According to HSE06, on the structure from r2SCAN+rVV10, rhombohedral HfH2Te (R3m, rhombohedral) has an electronic contribution to the relative permittivity at the HSE06 level of 15.36.